Computed values

Calculations on Zr3Cd3N in Fd-3m with r2SCAN+rVV10 yield a calculated VBM–CBM gap of 0.00 eV.
With optB86b-vdW, we obtain for beta-SnSe in Cmcm a calculated VBM–CBM gap of 0.20 eV. In experiments on SnSe (Pnma), the band gap is 0.9 eV (indirect).
With hybrid DFT (HSE06), we obtain for AgInSeTe in I212121 a calculated VBM–CBM gap of 0.95 eV.
With r2SCANh, we obtain for Cu16N32NbP15 in I-4 a calculated VBM–CBM gap of 2.43 eV.